According to r2SCAN+rVV10, the band of the O-H stretch of weakly hydrogen-bonded OH bonded to Si (the lower in wavenumber of 2 such; one mode per cell) at the reacting site before the step O-H* + Ru(EtCp)(dmpd) → O-Ru(EtCp)* + Hdmpd (dmpd = 2,4-dimethylpentadienyl) on (101) surface of α-cristobalite SiO2 with 4.9 Q³ silanols/nm² (1.6 nm² cell) (remark: such values missed their lab check in r2SCAN+rVV10) has a harm. freq. of 3697 1/cm and a harmonic frequency with H replaced by D of 2693 1/cm.